{"formula": "Au2Pd3Zr", "sg": "Cmmm", "case": "+1% biaxial strain in the (001) plane", "xc": "r2SCAN", "remark": "without LO-TO splitting", "highest Γ-point phonon frequency [cm^-1]": 192}
{"formula": "Pb4Cd2S3Se3", "sg": "C2/m", "xc": "GLLB-SC", "hole effective mass (harmonic mean over directions) [m_0]": 0.293}
{"formula": "AuPtCa2", "sg": "Amm2", "xc": "r2SCAN", "electronic DOS in a window of about ±0.2 eV centered on the Fermi energy [states/eV per atom]": 0.343, "⟨vF⟩ [10⁵ m/s]": 6.469, "direction-averaged ωp [eV]": 4.532, "bulk resistivity × MFP, directional mean [10⁻¹⁶ Ω m²]": 18.60}
{"formula": "Al6P5As", "sg": "P-4m2", "xc": "PET-OMAD-S (machine-learned potential)", "c44 [GPa]": 54.04, "Poisson's ratio (Hill)": 0.279, "theoretical Vickers hardness (Hv, empirical model) [GPa]": 6.256, "polycrystalline longitudinal elastic wave velocity vl [km/s]": 7.215, "transverse acoustic velocity vT in polycrystalline form [km/s]": 3.992, "θD from elastic constants [K]": 481.1}